At the LAK on r²SCAN geometries level, a Zn atom (bonded to 6 O; 3.73 Å from the defect) at interstitial H (charge -1; as a hydroxyl; nearest metals Zn at 2.3 Å, Ga at 2.3 Å, In at 2.6 Å, Ga at 2.7 Å and Ga at 3.2 Å) in amorphous-phase InGaZnO₄ (remark: such values missed their lab check; a learned potential made the glass; it may ionize in a larger cell; metals trap two of the electrons, and in HSE06 such forms are almost never as stable as charge +1; includes a lasting rearrangement of the glass) shows an electric quadrupole interaction constant C_Q(⁶⁷Zn) of -20.8 MHz.